Simulation summary

## CoAuSe2 in P21/m
DFT (r2SCAN) results
ε2 at 3 eV excluding the intraband (Drude) term: 8.6
ε2 at 5 eV excluding the intraband (Drude) term: 7.6

## NdIrP in I41md
DFT (r2SCAN) results
mean atomic volume: 20 Å3/atom

## BaPdZn3 in No. 63
DFT (r2SCAN) results
ωp: 3.75 eV
Fermi velocity vF (rms): 5.59 ×10⁵ m/s
ρλ: 20.9 ×10⁻¹⁶ Ω m²
lowest plasma frequency ωp: 2.98 eV
maximum plasma frequency: 4.21 eV
ρλ product along the best axis: 17.3 ×10⁻¹⁶ Ω m²

## Sc2CrRu3 in P63/mmc
DFT (r2SCAN) results
abs. cross section per particle volume (small sphere in water, 400–700 nm): 11 μm²/μm³
abs. cross section per particle volume (small sphere in water, 700–1350 nm): 3.0 μm²/μm³

## RbBiMnSe3 in No. 11
r2SCAN+rVV10 results
electron band mass: 0.57 m₀

## Y2Co3P4 in No. 115
DFT (r2SCAN) results
reflectance at a wavelength of 450 nm: 44 %
reflectance at a wavelength of 550 nm: 43 %
reflectance at a wavelength of 633 nm: 47 %
reflectance at a wavelength of 650 nm: 47 %

## C9H17NO4 in No. 4
r2SCAN+rVV10 results
energy above the hull (EAH): 156 meV per atom
atomisation energy per atom: 4.41 eV/atom
volumetric mass density: 1.42 g/cm³

## MoMnP in Pnma
DFT (r2SCAN) results
⟨V_Bader⟩(Mo): 13.7 Å³
⟨V_Bader⟩(Mn): 9.9 Å³
⟨V_Bader⟩(P): 14.6 Å³

## TaZn2Ga4 in No. 139
DFT (r2SCAN) results
enthalpy of formation: -0.1 eV/atom

## SrICl in No. 11
hybrid DFT (HSE06) results
theoretical electronic band gap: 5.4 eV

## Sn4SbSeS2 in P2/m
r2SCAN+rVV10 results
abs. cross section per particle volume (small sphere in water, 400–700 nm): 9.7 μm²/μm³
abs. cross section per particle volume (small sphere in water, 700–1350 nm): 2.8 μm²/μm³

## Zr3Co2Sn3 in No. 63
DFT (r2SCAN) results
number of 4d electrons per zirconium atom in filled states: 3.1
mean energy of the filled zirconium 4d states measured from the Fermi level: -2.05 eV
number of 3d electrons per cobalt atom in filled states: 7.9
mean energy of the filled cobalt 3d states measured from the Fermi level: -2.03 eV
number of 5s electrons per tin atom in filled states: 1.3
mean energy of the filled tin 5s states measured from the Fermi level: -8.17 eV

## Hf3Bi2Te2 in No. 12
r2SCAN+rVV10 results
⟨V_Bader⟩(Hf): 16.6 Å³
⟨V_Bader⟩(Bi): 35.5 Å³
⟨V_Bader⟩(Te): 34.2 Å³

## MnSnO(PO4) in No. 2
r2SCAN+U results
mean atomic volume: 12 Å3/atom

## CaMgPtGa in No. 38
DFT (r2SCAN) results
elastic tensor component C44: 31.5 GPa
elastic tensor component C55: 23.5 GPa
elastic tensor component C66: 56.3 GPa

## Sc6P5Se in No. 12
DFT (r2SCAN) results
ε2 at 0.5 eV excluding the intraband (Drude) term: 0.31
ε2 at 0.75 eV excluding the intraband (Drude) term: 0.11
ε2 at 1 eV excluding the intraband (Drude) term: 1.7
ε2 at 1.25 eV excluding the intraband (Drude) term: 4.9
ε2 at 1.5 eV excluding the intraband (Drude) term: 9.0
ε2 at 2 eV excluding the intraband (Drude) term: 10